DFT results

YTiNbO₆ (space group #14) by r2SCAN -> theoretical density 5.12 g/cm³, E_compound − E_competing phases 24 meV atom⁻¹, cohesive energy 6.98 eV/atom
MgOsB4 (space group Cmmm) by r2SCAN -> theoretical density 7.53 g/cm³, E_compound − E_competing phases 65 meV atom⁻¹, cohesive energy 5.95 eV/atom, Fermi-level density of states 0.24 per eV per atom
ThCuBiO (space group #129) by r2SCAN -> theoretical density 10.96 g/cm³, E_compound − E_competing phases 128 meV atom⁻¹, cohesive energy 5.44 eV/atom, Fermi-level density of states 0.04 per eV per atom
Ba4SnS4F4 (space group I-42m) by r2SCAN -> theoretical density 4.42 g/cm³, E_compound − E_competing phases 49 meV atom⁻¹, cohesive energy 4.86 eV/atom
PoO₂ (space group #164) by r2SCAN+D4 -> theoretical density 8.38 g/cm³, E_compound − E_competing phases 369 meV atom⁻¹; vs experimental value: PoO2 (Fm-3m): density = 8.96 g/cm³
SiO₂ (space group #104) by r2SCAN+rVV10 -> theoretical density 2.31 g/cm³, cohesive energy 6.53 eV/atom; vs experimental value: SiO2 (phase not stated): density = 2.65 g/cm³ (crystalline), cohesive energy = 433 kcal/mol
NaPbP (space group R3m) by r2SCAN -> theoretical density 5.26 g/cm³
AgCaCl₃ (space group #63) by r2SCAN -> theoretical density 3.52 g/cm³, cohesive energy 3.62 eV/atom
CsAsF6 (space group R-3) by r2SCAN -> theoretical density 3.94 g/cm³, E_compound − E_competing phases -290 meV atom⁻¹, cohesive energy 3.77 eV/atom
Yb₂MgF₆ (space group #14) by r2SCAN -> theoretical density 7.00 g/cm³, E_compound − E_competing phases 47 meV atom⁻¹, cohesive energy 5.14 eV/atom
CaY₃Te₄ (space group #221) by r2SCAN -> theoretical density 5.69 g/cm³, E_compound − E_competing phases 33 meV atom⁻¹, cohesive energy 4.55 eV/atom, Fermi-level density of states 0.50 per eV per atom
BaZn₂P₂ (space group #164) by r2SCAN -> theoretical density 4.96 g/cm³, E_compound − E_competing phases 43 meV atom⁻¹, cohesive energy 3.15 eV/atom
Li₂PdSiO₄ (space group #129) by r2SCAN -> theoretical density 3.82 g/cm³, cohesive energy 4.98 eV/atom
W₂BeB (space group #38) by r2SCAN -> theoretical density 14.91 g/cm³, E_compound − E_competing phases -52 meV atom⁻¹, cohesive energy 6.86 eV/atom, Fermi-level density of states 0.37 per eV per atom
La₂ThO₅ (space group #166) by r2SCAN -> theoretical density 7.76 g/cm³, E_compound − E_competing phases 4 meV atom⁻¹, cohesive energy 7.37 eV/atom
cinnabar-type HgO by rev-vdW-DF2 -> theoretical density 10.58 g/cm³, E_compound − E_competing phases -361 meV atom⁻¹; vs experimental value: density = 11.14 g/cm³ (trigonal)